{"formula": "Al5RuY", "sg": "No. 123", "xc": "r2SCAN", "maximum ρλ over the transport axes [×10⁻¹⁶ Ω m²]": 21.9}
{"formula": "MnCr2C2", "sg": "No. 63", "xc": "r2SCAN", "maximum ρλ over the transport axes [×10⁻¹⁶ Ω m²]": 28.6}
{"formula": "Al3RhMg3Si2", "sg": "No. 189", "xc": "r2SCAN", "maximum ρλ over the transport axes [×10⁻¹⁶ Ω m²]": 12.7}
{"formula": "Ag8Cu", "sg": "No. 12", "xc": "r2SCAN", "maximum ρλ over the transport axes [×10⁻¹⁶ Ω m²]": 9.47}
{"formula": "Sn2Ni9S2", "sg": "No. 119", "xc": "r2SCAN", "maximum ρλ over the transport axes [×10⁻¹⁶ Ω m²]": 43.9}
{"formula": "Au8Ga2Sn", "sg": "C2/m", "xc": "r2SCAN", "maximum ρλ over the transport axes [×10⁻¹⁶ Ω m²]": 15.1}
{"formula": "strontium digallide (SrGa2)", "sg": "No. 74", "xc": "r2SCAN", "maximum ρλ over the transport axes [×10⁻¹⁶ Ω m²]": 59.4}
{"formula": "RhCoNiO4", "sg": "No. 91", "xc": "r2SCAN+U", "maximum ρλ over the transport axes [×10⁻¹⁶ Ω m²]": 75.3, "current spin polarization [%]": -100}
{"formula": "LaYCuZn", "sg": "P4mm", "xc": "r2SCAN", "maximum ρλ over the transport axes [×10⁻¹⁶ Ω m²]": 18.5, "current spin polarization [%]": -7}
{"formula": "PtPd6Ti2", "sg": "No. 12", "xc": "r2SCAN", "maximum ρλ over the transport axes [×10⁻¹⁶ Ω m²]": 18.8}
{"formula": "HfIrCu", "sg": "Cmcm", "xc": "r2SCAN", "maximum ρλ over the transport axes [×10⁻¹⁶ Ω m²]": 16.4}
{"formula": "TiMnP", "sg": "Pnma", "xc": "r2SCAN", "maximum ρλ over the transport axes [×10⁻¹⁶ Ω m²]": 66.0, "current spin polarization [%]": -55}
{"formula": "Zr4CoZn", "sg": "P4/mcc", "xc": "r2SCAN", "maximum ρλ over the transport axes [×10⁻¹⁶ Ω m²]": 16.5, "current spin polarization [%]": 0.0}
{"formula": "IrErGe", "sg": "No. 62", "xc": "r2SCAN", "maximum ρλ over the transport axes [×10⁻¹⁶ Ω m²]": 41.3}
{"formula": "Sn2AlPd8", "sg": "No. 71", "xc": "r2SCAN", "maximum ρλ over the transport axes [×10⁻¹⁶ Ω m²]": 17.4}
{"formula": "InCu2Ca2", "sg": "No. 15", "xc": "r2SCAN", "maximum ρλ over the transport axes [×10⁻¹⁶ Ω m²]": 20.1}
{"formula": "CrVP", "sg": "No. 46", "xc": "r2SCAN", "maximum ρλ over the transport axes [×10⁻¹⁶ Ω m²]": 39.2, "current spin polarization [%]": -13}
{"formula": "IrCo4", "sg": "No. 87", "xc": "r2SCAN", "maximum ρλ over the transport axes [×10⁻¹⁶ Ω m²]": 8.02, "current spin polarization [%]": 21}
{"formula": "Ru2PuYb", "sg": "No. 166", "xc": "r2SCAN", "maximum ρλ over the transport axes [×10⁻¹⁶ Ω m²]": 15.3, "current spin polarization [%]": -30}
{"formula": "CuCaBaGe3", "sg": "No. 69", "xc": "r2SCAN", "maximum ρλ over the transport axes [×10⁻¹⁶ Ω m²]": 112}
{"formula": "SrAuSn2", "sg": "Cmcm", "xc": "r2SCAN", "maximum ρλ over the transport axes [×10⁻¹⁶ Ω m²]": 62.6}
{"formula": "Ga3RhLa3", "sg": "No. 12", "xc": "r2SCAN", "maximum ρλ over the transport axes [×10⁻¹⁶ Ω m²]": 33.4}
{"formula": "BiScYTe", "sg": "No. 160", "xc": "r2SCAN+rVV10", "maximum ρλ over the transport axes [×10⁻¹⁶ Ω m²]": 68.9, "current spin polarization [%]": -12}
{"formula": "scandium monotelluride (ScTe)", "sg": "No. 129", "xc": "r2SCAN+rVV10", "maximum ρλ over the transport axes [×10⁻¹⁶ Ω m²]": 52.0}